Compound, Symmetry, System, Theory, Remark, Result
NaSrPaZrO6, "R3, No. 146", -, r2SCAN, -, volume 15.3 Å³ per atom
OsIr2, P-3m1, (01-11) surface, r2SCAN+rVV10, -, surface energy 3.12 J/m²
CuAl3PN5, "P-42_1m, No. 113", -, r2SCAN+rVV10, -, calculated band gap 1.86 eV
LiFeIr2, "Fm-3m, No. 225", (111)-oriented surface, r2SCAN, -, surface energy 2.38 J/m²
wolframite-type MgWO4, "P2/c, No. 13", -, "derived from the study of a defect (r2SCAN, against HSE06's band edges), and from the study of self-trapping (r2SCAN, with the carrier's self-interaction removed)", -, cost of replacing a hole by a proton -1.87 eV
ZrRh2Bi, I4/mmm, -, PBEsol, -, formation energy -0.48 eV per atom
VO2F, "P2_1/c, No. 14", (120)-oriented surface, r2SCAN+rVV10, -, surface energy 0.33 J/m²
Lu2GeO5, Pnnm, (110) surface, r2SCAN, perhaps lowered by a distortion, surface energy 0.89 J/m²
Ta3CrC4, Pm-3m, -, r2SCAN, -, volume 10.8 Å³ per atom
Be2Si, "Fm-3m, No. 225", no spin, r2SCAN+rVV10, -, density 2.08 g/cm³; cohesive energy 3.95 eV/atom; states at Fermi level 0.123 per eV per atom
La12OCl34, "Pm, No. 6", -, "r2SCAN+U ΔSCF, scaled to measurement", -, estimated energy of Ce³⁺'s lowest 4f-5d absorption 3.58 eV
FeGaBSe4, "I-4, No. 82", -, r2SCAN, -, magnetic moment 0.00 μB per atom